{"compound": "Rh6IrGa", "space_group": "P4/mmm", "method": "DFT-r2SCAN", "mean Bader atomic volume of rhodium [Å³]": 14.1, "mean Bader atomic volume of iridium [Å³]": 15.0, "mean Bader atomic volume of gallium [Å³]": 11.1}
{"compound": "Ba3Al2Sn3", "space_group": "Cmcm", "method": "DFT-r2SCAN", "mean Bader atomic volume of barium [Å³]": 31.1, "mean Bader atomic volume of aluminum [Å³]": 20.3, "mean Bader atomic volume of tin [Å³]": 43.7}
{"compound": "Y8P4Se3S", "space_group": "R-3m", "method": "DFT-r2SCAN", "mean Bader atomic volume of yttrium [Å³]": 15.4, "mean Bader atomic volume of phosphorus [Å³]": 30.4, "mean Bader atomic volume of selenium [Å³]": 31.9, "mean Bader atomic volume of sulfur [Å³]": 29.4}
{"compound": "Sc2MgIr2", "space_group": "Immm", "method": "DFT-r2SCAN", "mean Bader atomic volume of scandium [Å³]": 11.2, "mean Bader atomic volume of magnesium [Å³]": 6.1, "mean Bader atomic volume of iridium [Å³]": 31.4}
{"compound": "Ba2MgPd2", "space_group": "C2/m", "method": "DFT-r2SCAN", "mean Bader atomic volume of barium [Å³]": 30.8, "mean Bader atomic volume of magnesium [Å³]": 9.7, "mean Bader atomic volume of palladium [Å³]": 37.3}
{"compound": "lead hexafluorozirconate", "space_group": "Fm-3m", "method": "DFT-r2SCAN", "mean Bader atomic volume of lead [Å³]": 22.9, "mean Bader atomic volume of zirconium [Å³]": 9.9, "mean Bader atomic volume of fluorine [Å³]": 17.8}
{"compound": "Y4GeAs2S", "space_group": "P2/m", "method": "DFT-r2SCAN", "mean Bader atomic volume of yttrium [Å³]": 15.7, "mean Bader atomic volume of germanium [Å³]": 34.0, "mean Bader atomic volume of arsenic [Å³]": 33.3, "mean Bader atomic volume of sulfur [Å³]": 29.5}
{"compound": "ZrPN3", "space_group": "C2/c", "method": "DFT-r2SCAN", "mean Bader atomic volume of zirconium [Å³]": 10.6, "mean Bader atomic volume of phosphorus [Å³]": 3.5, "mean Bader atomic volume of nitrogen [Å³]": 13.7}
{"compound": "Mg5NpN5", "space_group": "C2/m", "method": "DFT-r2SCAN", "mean Bader atomic volume of magnesium [Å³]": 5.4, "mean Bader atomic volume of neptunium [Å³]": 14.2, "mean Bader atomic volume of nitrogen [Å³]": 17.0}
{"compound": "SrCaSn", "space_group": "P21/m", "method": "DFT-r2SCAN", "mean Bader atomic volume of strontium [Å³]": 24.1, "mean Bader atomic volume of calcium [Å³]": 17.3, "mean Bader atomic volume of tin [Å³]": 64.3}
{"compound": "LaIn", "space_group": "Cmcm", "method": "DFT-r2SCAN", "mean Bader atomic volume of lanthanum [Å³]": 27.1, "mean Bader atomic volume of indium [Å³]": 33.2}
{"compound": "RhIr2Sn4", "space_group": "C2/m", "method": "DFT-r2SCAN", "mean Bader atomic volume of rhodium [Å³]": 19.7, "mean Bader atomic volume of iridium [Å³]": 22.4, "mean Bader atomic volume of tin [Å³]": 21.0}
{"compound": "SrIr2Ga2", "space_group": "Fddd", "method": "DFT-r2SCAN", "mean Bader atomic volume of strontium [Å³]": 18.8, "mean Bader atomic volume of iridium [Å³]": 25.6, "mean Bader atomic volume of gallium [Å³]": 16.0}
{"compound": "Cu2SeCl2", "space_group": "C2/c", "method": "DFT-r2SCAN", "mean Bader atomic volume of copper [Å³]": 12.3, "mean Bader atomic volume of selenium [Å³]": 24.3, "mean Bader atomic volume of chlorine [Å³]": 24.0}
{"compound": "CaRh3Si2", "space_group": "P6/mmm", "method": "DFT-r2SCAN", "mean Bader atomic volume of calcium [Å³]": 13.3, "mean Bader atomic volume of rhodium [Å³]": 19.8, "mean Bader atomic volume of silicon [Å³]": 11.9}
{"compound": "Sc6Si2BiSe3", "space_group": "C2/m", "method": "DFT-r2SCAN", "mean Bader atomic volume of scandium [Å³]": 11.7, "mean Bader atomic volume of silicon [Å³]": 31.1, "mean Bader atomic volume of bismuth [Å³]": 36.1, "mean Bader atomic volume of selenium [Å³]": 30.8}
{"compound": "K3PbCd2F9", "space_group": "P-3m1", "method": "DFT-r2SCAN", "mean Bader atomic volume of potassium [Å³]": 21.4, "mean Bader atomic volume of lead [Å³]": 22.7, "mean Bader atomic volume of cadmium [Å³]": 13.9, "mean Bader atomic volume of fluorine [Å³]": 17.0}
{"compound": "C5H5N3O4", "space_group": "P21/c", "method": "r2SCAN+rVV10", "mean Bader atomic volume of carbon [Å³]": 7.2, "mean Bader atomic volume of hydrogen [Å³]": 4.6, "mean Bader atomic volume of oxygen [Å³]": 15.8, "mean Bader atomic volume of nitrogen [Å³]": 10.3}
{"compound": "Te2SO4F6", "space_group": "P212121", "method": "DFT-r2SCAN", "mean Bader atomic volume of tellurium [Å³]": 15.4, "mean Bader atomic volume of sulfur [Å³]": 3.5, "mean Bader atomic volume of oxygen [Å³]": 15.5, "mean Bader atomic volume of fluorine [Å³]": 16.0}
{"compound": "Mg2Pd6BP", "space_group": "P-1", "method": "DFT-r2SCAN", "mean Bader atomic volume of magnesium [Å³]": 6.0, "mean Bader atomic volume of palladium [Å³]": 19.6, "mean Bader atomic volume of boron [Å³]": 6.4, "mean Bader atomic volume of phosphorus [Å³]": 14.6}
{"compound": "Zn3BeO4", "space_group": "Pmn21", "method": "DFT-r2SCAN", "mean Bader atomic volume of zinc [Å³]": 10.1, "mean Bader atomic volume of beryllium [Å³]": 1.4, "mean Bader atomic volume of oxygen [Å³]": 12.7}
{"compound": "Mg2Ag9Ga", "space_group": "P4/mmm", "method": "DFT-r2SCAN", "mean Bader atomic volume of magnesium [Å³]": 6.2, "mean Bader atomic volume of silver [Å³]": 19.9, "mean Bader atomic volume of gallium [Å³]": 15.8}
{"compound": "Ni6ZnGe", "space_group": "P-6m2", "method": "DFT-r2SCAN", "mean Bader atomic volume of nickel [Å³]": 10.9, "mean Bader atomic volume of zinc [Å³]": 10.5, "mean Bader atomic volume of germanium [Å³]": 12.6}
{"compound": "C24H8O6", "space_group": "P21/c", "method": "r2SCAN+rVV10", "mean Bader atomic volume of carbon [Å³]": 8.8, "mean Bader atomic volume of hydrogen [Å³]": 5.6, "mean Bader atomic volume of oxygen [Å³]": 17.0}